At the HSE12 level, a sheet of SbTeBr [P3m1] (1 layer) shows an electron band mass of 0.16 m₀.

At the PBEsol+D3(BJ) level, ordered Mg0.2Cd0.8S [I-4m2] shows an electron band mass of 0.15 m₀.

According to BEEF-vdW, ScBiS3 [P2_1/m] has an electron band mass of 0.78 m₀.

At the DFT (r2SCAN) level, a sheet of rhombohedral CrCl3 [R-3] (2 layers) (remark: doubtful) shows an electron band mass of 5.17 m₀.

At the DFT (r2SCAN) level, BaMgLaBiO5 [Imm2] shows an electron band mass of 1.12 m₀.

At the rVV10 level, a freestanding sheet of HgNO3I [Pnma] (1 layer) shows an electron band mass of 2.01 m₀.

At the vdW-DF3-opt1 level, a sheet of ZrS2 [R-3m] (4 layers) shows an electron band mass of 0.43 m₀.

According to r2SCAN-L, In2Ga4TeS3Se2 [Cm] has an electron band mass of 0.27 m₀.

At the GLLB-SC level, Tl2TeCl4IBr [I4] (remark: doubtful) shows an electron band mass of 1.09 m₀.

According to TASK, ordered ScSBr0.5I0.5 [Pmm2] (remark: doubtful) has an electron band mass of 1.22 m₀.

According to LAK, PbSn2S2Se [Cmc21] has an electron band mass of 0.35 m₀.

At the DFT (r2SCAN) level, CuAgHgSiS4 [Pc] shows an electron band mass of 0.19 m₀.